DFT results

| formula | symmetry | system | theory | remark | result |
|---|---|---|---|---|---|
| WCuRu₃ | Cm | - | PET-OMat-S (machine-learned potential) | - | bulk modulus B0 256 GPa |
| NiCuAl₂ | P4/mmm | +2% (001) biaxial strain, out-of-plane dimension fixed | hybrid DFT (HSE06) | - | calculated bandgap energy 0.0 eV |
| cuprous nitride | Pm3̄m | +0.8% isotropic strain within the (110) plane | DFT (PBEsol) | - | E_strain 0.951 meV per atom; average in-plane stress (tensile positive) 1.417 GPa |
| Mg₅Y | P4/mmm | - | DFT (r2SCAN) | - | density of states within about 0.2 eV of the Fermi energy 0.487 states/eV per atom |
| HgZn₄S₃Se₂ | I4̄m2 | - | PET-MAD-S 1.6 (machine-learned potential) | without LO-TO splitting | highest optical phonon frequency at Γ 309 cm^-1 |
| In₅Ga₃Te₄Se₄ | P3m1 | - | r2SCANh | doubtful: the cell may not be fully relaxed | calculated bandgap energy 0.8 eV |
| UFe₂P₂ | P4/nmm | +1.5% isotropic strain within the (001) plane | DFT (r2SCAN) | doubtful; without LO-TO splitting | highest optical phonon frequency at Γ 459 cm^-1 |
| Ga₂GeN | P6₃/mmc | at p = 12 GPa | DFT (r2SCAN) | - | volumetric change -8.596 % |